rev-vdW-DF2 predicts that HfCl4 adsorbed on a bare TiN(100) slab (coverage 0.86 per nm², intact) has a length of the shortest adsorbate-to-surface Hf-N bond of 2.03 Å.

HSE06 on r²SCAN+rVV10 geometries predicts that polar orthorhombic (Pca21) ZrO2 ((111) film at +2% biaxial strain, uniform polarization reversal with oxygen crossing the cation planes, through Pbcm) (remark: not checked against measurements) has a switching barrier Eb of 182.6 meV per formula unit.